DFT results

Within r2SCAN+rVV10, monoclinic Ag2NiBa8 in C2/m, #12 is found to have a Ba 5p orbital occupancy per atom of 6.0, a centroid of the occupied Ba 5p PDOS (E_F = 0) of -14.51 eV, a Ni 3d orbital occupancy per atom of 9.2, a centroid of the occupied Ni 3d PDOS (E_F = 0) of -1.66 eV, an Ag 4d orbital occupancy per atom of 9.9 and a centroid of the occupied Ag 4d PDOS (E_F = 0) of -5.01 eV.
Within r2SCAN, monoclinic Ag4PtBa7 in Cm, #8 is found to have a Ba 5p orbital occupancy per atom of 6.0, a centroid of the occupied Ba 5p PDOS (E_F = 0) of -14.45 eV, a Pt 5d orbital occupancy per atom of 9.5, a centroid of the occupied Pt 5d PDOS (E_F = 0) of -2.97 eV, an Ag 4d orbital occupancy per atom of 9.9 and a centroid of the occupied Ag 4d PDOS (E_F = 0) of -5.00 eV.
Sc4SnC2As in P-6m2 was studied in r2SCAN, where its Sc 3d orbital occupancy per atom equals 1.7, its Sn 5s orbital occupancy per atom equals 1.6, its centroid of the occupied Sn 5s PDOS (E_F = 0) equals -7.04 eV, its Sn 5p orbital occupancy per atom equals 2.9, its centroid of the occupied Sn 5p PDOS (E_F = 0) equals -2.31 eV and its C 2p orbital occupancy per atom equals 3.5.
Within r2SCAN, Bi2HgNpO8 in Cmmm is found to have a Bi 6s orbital occupancy per atom of 1.7, a centroid of the occupied Bi 6s PDOS (E_F = 0) of -8.74 eV, a Bi 6p orbital occupancy per atom of 1.1, a centroid of the occupied Bi 6p PDOS (E_F = 0) of -4.53 eV, a Hg 5d orbital occupancy per atom of 9.8 and a centroid of the occupied Hg 5d PDOS (E_F = 0) of -5.72 eV.
rhombohedral ScCaSe2 in R-3m, #166 was studied in r2SCAN, where its Sc 3d orbital occupancy per atom equals 1.9, its centroid of the occupied Sc 3d PDOS (E_F = 0) equals -3.22 eV, its Se 4p orbital occupancy per atom equals 5.1 and its centroid of the occupied Se 4p PDOS (E_F = 0) equals -4.79 eV.
Within r2SCAN+rVV10, Cs2BaSnO4 in I-4 is found to have a Cs 5p orbital occupancy per atom of 5.9, a barycentre of the filled part of the Cs 5p band referenced to the valence band edge E_v of -7.23 eV, a Ba 5p orbital occupancy per atom of 5.9, a barycentre of the filled part of the Ba 5p band referenced to the valence band edge E_v of -10.30 eV, a Sn 5s orbital occupancy per atom of 0.7 and a barycentre of the filled part of the Sn 5s band referenced to the valence band edge E_v of -4.76 eV.
trigonal TmPbCsBr6 in P312, #149 was studied in r2SCAN+rVV10, where its Br 4p orbital occupancy per atom equals 5.5 and its barycentre of the filled part of the Br 4p band referenced to the valence band edge E_v equals -1.47 eV.
monoclinic CdK2Sb2 in C2/m, #12 was studied in r2SCAN+rVV10, where its K 3p orbital occupancy per atom equals 6.0, its centroid of the occupied K 3p PDOS (E_F = 0) equals -15.05 eV, its Cd 4d orbital occupancy per atom equals 10, its centroid of the occupied Cd 4d PDOS (E_F = 0) equals -9.43 eV, its Sb 5s orbital occupancy per atom equals 1.8 and its centroid of the occupied Sb 5s PDOS (E_F = 0) equals -9.27 eV.
Within r2SCAN+U, monoclinic PdCuF4 in P21/c, #14 is found to have a Cu 3d orbital occupancy per atom of 9.1, a barycentre of the filled part of the Cu 3d band referenced to the valence band edge E_v of -4.39 eV, a Pd 4d orbital occupancy per atom of 8.4, a barycentre of the filled part of the Pd 4d band referenced to the valence band edge E_v of -1.47 eV, a F 2p orbital occupancy per atom of 5.6 and a barycentre of the filled part of the F 2p band referenced to the valence band edge E_v of -4.95 eV.
monoclinic Ga2PtZr2 in C2/m, #12 was studied in r2SCAN, where its Ga 4p orbital occupancy per atom equals 2.4 and its centroid of the occupied Ga 4p PDOS (E_F = 0) equals -2.82 eV.
monoclinic GaRh2Ce2 in C2/c, #15 was studied in r2SCAN, where its Ce 5d orbital occupancy per atom equals 2.2, its centroid of the occupied Ce 5d PDOS (E_F = 0) equals -2.47 eV, its Ce 4f orbital occupancy per atom equals 1.1, its centroid of the occupied Ce 4f PDOS (E_F = 0) equals -0.67 eV, its Rh 4d orbital occupancy per atom equals 8.3 and its centroid of the occupied Rh 4d PDOS (E_F = 0) equals -2.72 eV.
Within r2SCAN, orthorhombic Ag3CaBa in Cmcm, #63 is found to have a Ba 5p orbital occupancy per atom of 6.0, a centroid of the occupied Ba 5p PDOS (E_F = 0) of -14.11 eV, an Ag 4d orbital occupancy per atom of 9.9 and a centroid of the occupied Ag 4d PDOS (E_F = 0) of -4.95 eV.
Within r2SCAN, Pb4Y3BiO14 in R-3m is found to have a Bi 6s orbital occupancy per atom of 1.9, a barycentre of the filled part of the Bi 6s band referenced to the valence band edge E_v of -8.02 eV, a Bi 6p orbital occupancy per atom of 1.2, a barycentre of the filled part of the Bi 6p band referenced to the valence band edge E_v of -3.40 eV, an O 2p orbital occupancy per atom of 4.9 and a barycentre of the filled part of the O 2p band referenced to the valence band edge E_v of -2.15 eV.
Within r2SCAN+U, lammerite-beta (Cu3(AsO4)2) in P21/c is found to have a Cu 3d orbital occupancy per atom of 9.2, a barycentre of the filled part of the Cu 3d band referenced to the valence band edge E_v of -3.11 eV, an As 4s orbital occupancy per atom of 0.5, a barycentre of the filled part of the As 4s band referenced to the valence band edge E_v of -8.99 eV, an As 4p orbital occupancy per atom of 1.2 and a barycentre of the filled part of the As 4p band referenced to the valence band edge E_v of -5.05 eV.
Within r2SCAN+rVV10, CsNaBa2Cl6 in R3 is found to have a Cs 5p orbital occupancy per atom of 6.0, a barycentre of the filled part of the Cs 5p band referenced to the valence band edge E_v of -5.77 eV, a Ba 5p orbital occupancy per atom of 6.0, a barycentre of the filled part of the Ba 5p band referenced to the valence band edge E_v of -10.14 eV, a Cl 3p orbital occupancy per atom of 5.8 and a barycentre of the filled part of the Cl 3p band referenced to the valence band edge E_v of -0.61 eV.
Within r2SCAN+rVV10, monoclinic Pu2PaCs3Te6 in C2/m, #12 is found to have a Cs 5p orbital occupancy per atom of 6.0, a centroid of the occupied Cs 5p PDOS (E_F = 0) of -9.97 eV, a Pa 6d orbital occupancy per atom of 2.4, a Pa 5f orbital occupancy per atom of 1.8, a centroid of the occupied Pa 5f PDOS (E_F = 0) of -1.11 eV and a Pu 6d orbital occupancy per atom of 1.9.
orthorhombic Mn4Hf3P4 in Immm, #71 was studied in r2SCAN, where its Hf 5d orbital occupancy per atom equals 3.3, its centroid of the occupied Hf 5d PDOS (E_F = 0) equals -3.37 eV, its Mn 3d orbital occupancy per atom equals 5.9, its centroid of the occupied Mn 3d PDOS (E_F = 0) equals -2.45 eV, its P 3p orbital occupancy per atom equals 3.8 and its centroid of the occupied P 3p PDOS (E_F = 0) equals -5.07 eV.
tetragonal InZr6Mg in P4/mmm, #123 was studied in r2SCAN, where its Zr 4d orbital occupancy per atom equals 3.2, its centroid of the occupied Zr 4d PDOS (E_F = 0) equals -1.28 eV, its In 5s orbital occupancy per atom equals 1.1, its centroid of the occupied In 5s PDOS (E_F = 0) equals -6.19 eV, its In 5p orbital occupancy per atom equals 2.6 and its centroid of the occupied In 5p PDOS (E_F = 0) equals -2.22 eV.
triclinic ordered AuIn0.8Al0.2 in P1, #1 was studied in r2SCAN, where its Au 5d orbital occupancy per atom equals 9.6, its centroid of the occupied Au 5d PDOS (E_F = 0) equals -4.98 eV, its In 5s orbital occupancy per atom equals 1.3, its centroid of the occupied In 5s PDOS (E_F = 0) equals -5.28 eV, its In 5p orbital occupancy per atom equals 2.0 and its centroid of the occupied In 5p PDOS (E_F = 0) equals -3.73 eV.
Within r2SCAN, tetragonal ZnRh3La2As4 in P-4m2, #115 is found to have a Zn 3d orbital occupancy per atom of 10, a centroid of the occupied Zn 3d PDOS (E_F = 0) of -7.93 eV, an As 4s orbital occupancy per atom of 1.6, a centroid of the occupied As 4s PDOS (E_F = 0) of -11.79 eV, an As 4p orbital occupancy per atom of 3.6 and a centroid of the occupied As 4p PDOS (E_F = 0) of -4.08 eV.
monoclinic C16H13BrO2 in Cc, #9 was studied in r2SCAN+rVV10, where its C 2p orbital occupancy per atom equals 2.7, its barycentre of the filled part of the C 2p band referenced to the valence band edge E_v equals -5.45 eV, its H 1s orbital occupancy per atom equals 0.7, its barycentre of the filled part of the H 1s band referenced to the valence band edge E_v equals -5.93 eV, its O 2p orbital occupancy per atom equals 4.2 and its barycentre of the filled part of the O 2p band referenced to the valence band edge E_v equals -4.51 eV.
monoclinic La6SbAs3Se2 in C2/m, #12 was studied in r2SCAN+rVV10, where its La 5d orbital occupancy per atom equals 2.0, its La 4f orbital occupancy per atom equals 0.2, its centroid of the occupied La 4f PDOS (E_F = 0) equals -2.21 eV, its Sb 5s orbital occupancy per atom equals 1.5, its centroid of the occupied Sb 5s PDOS (E_F = 0) equals -9.13 eV and its Sb 5p orbital occupancy per atom equals 3.7.
Within r2SCAN, orthorhombic Al5Ni3Sc2 in Cmc21, #36 is found to have a Sc 3d orbital occupancy per atom of 1.9, a centroid of the occupied Sc 3d PDOS (E_F = 0) of -2.01 eV, a Ni 3d orbital occupancy per atom of 8.9, a centroid of the occupied Ni 3d PDOS (E_F = 0) of -2.19 eV, an Al 3p orbital occupancy per atom of 2.4 and a centroid of the occupied Al 3p PDOS (E_F = 0) of -3.28 eV.
hexagonal Sn2IrRuMg4 in P-6m2, #187 was studied in r2SCAN, where its Ru 4d orbital occupancy per atom equals 8.0, its centroid of the occupied Ru 4d PDOS (E_F = 0) equals -1.68 eV, its Ir 5d orbital occupancy per atom equals 8.5, its centroid of the occupied Ir 5d PDOS (E_F = 0) equals -2.60 eV, its Sn 5s orbital occupancy per atom equals 1.5 and its centroid of the occupied Sn 5s PDOS (E_F = 0) equals -7.90 eV.
Within r2SCAN+rVV10, monoclinic C12H18CuN4O4 in P21, #4 is found to have a N 2p orbital occupancy per atom of 3.7, a barycentre of the filled part of the N 2p band referenced to the valence band edge E_v of -5.37 eV, a H 1s orbital occupancy per atom of 0.6, a barycentre of the filled part of the H 1s band referenced to the valence band edge E_v of -6.51 eV, a Cu 3d orbital occupancy per atom of 9.3 and a barycentre of the filled part of the Cu 3d band referenced to the valence band edge E_v of -2.23 eV.
La2Ag4InSn3 in P-4m2 was studied in r2SCAN, where its La 5d orbital occupancy per atom equals 2.1, its centroid of the occupied La 5d PDOS (E_F = 0) equals -2.02 eV, its La 4f orbital occupancy per atom equals 0.1, its centroid of the occupied La 4f PDOS (E_F = 0) equals -1.37 eV, its Ag 4d orbital occupancy per atom equals 9.7 and its centroid of the occupied Ag 4d PDOS (E_F = 0) equals -5.25 eV.
orthorhombic SnZnIrCa in Cmc21, #36 was studied in r2SCAN, where its Ir 5d orbital occupancy per atom equals 8.5, its centroid of the occupied Ir 5d PDOS (E_F = 0) equals -2.36 eV, its Zn 3d orbital occupancy per atom equals 10, its centroid of the occupied Zn 3d PDOS (E_F = 0) equals -7.19 eV, its Sn 5s orbital occupancy per atom equals 1.6 and its centroid of the occupied Sn 5s PDOS (E_F = 0) equals -7.80 eV.
Within r2SCAN+rVV10, HfSnS4 in P2/m is found to have a Hf 5d orbital occupancy per atom of 2.5, a Sn 5s orbital occupancy per atom of 1.1, a barycentre of the filled part of the Sn 5s band referenced to the valence band edge E_v of -8.04 eV, a Sn 5p orbital occupancy per atom of 2.0, a S 3p orbital occupancy per atom of 4.6 and a barycentre of the filled part of the S 3p band referenced to the valence band edge E_v of -2.23 eV.
Within r2SCAN, tetragonal Be12W in I4/mmm, #139 is found to have a W 5d orbital occupancy per atom of 4.9 and a centroid of the occupied W 5d PDOS (E_F = 0) of -2.92 eV.
Within r2SCAN, tetragonal Sn3Pt4LaBa2 in P-4m2, #115 is found to have a Ba 5p orbital occupancy per atom of 5.9, a centroid of the occupied Ba 5p PDOS (E_F = 0) of -13.70 eV, a La 5d orbital occupancy per atom of 2.3, a centroid of the occupied La 5d PDOS (E_F = 0) of -2.97 eV, a La 4f orbital occupancy per atom of 0.2 and a centroid of the occupied La 4f PDOS (E_F = 0) of -2.43 eV.
Within r2SCAN, cubic Ru2ZrSc in Fm-3m, #225 is found to have a Sc 3d orbital occupancy per atom of 1.8, a centroid of the occupied Sc 3d PDOS (E_F = 0) of -1.96 eV, a Zr 4d orbital occupancy per atom of 2.9, a centroid of the occupied Zr 4d PDOS (E_F = 0) of -2.33 eV, a Ru 4d orbital occupancy per atom of 7.5 and a centroid of the occupied Ru 4d PDOS (E_F = 0) of -2.00 eV.
Within r2SCAN+U, tetragonal InNiTeO6 in P42nm, #102 is found to have a Ni 3d orbital occupancy per atom of 8.0, a barycentre of the filled part of the Ni 3d band referenced to the valence band edge E_v of -3.24 eV, an In 5s orbital occupancy per atom of 0.5, a barycentre of the filled part of the In 5s band referenced to the valence band edge E_v of -5.46 eV, an In 5p orbital occupancy per atom of 0.7 and a barycentre of the filled part of the In 5p band referenced to the valence band edge E_v of -3.92 eV.